{"compound": "SiHMe3 adsorbed on GaN(0001), with OH on three in four of the top Ga atoms and H2O on the rest", "system": "molecular adsorption, coverage 0.95 nm⁻²", "method": "ωB97M-V//r2SCAN+rVV10", "remark": "not checked against measurements; the slab has an unscreened polarization field; the surface is metastable, as it has a lower form", "adsorption energy E_ads (negative = exothermic) [eV]": -0.38}
{"compound": "gas-phase reaction Ru(C2H5)Cp(CO)2 + Si(OH)(NH2)3 → Ru(OSi(NH2)3)Cp(CO)2 + C2H6", "system": "second reactant: a molecular model of a silanol on nitride; surface modeled: silicon nitride", "method": "ωB97X-D3(BJ)", "remark": "another of the model's groups binds in the highest saddle, which may lie too low", "entropy of activation at 298 K and 1 bar (singlet pathway, from separated reactants) [J/(mol K)]": -214.4, "ΔZPVE from the separated reactants to the singlet TS [kJ mol⁻¹]": -4.7}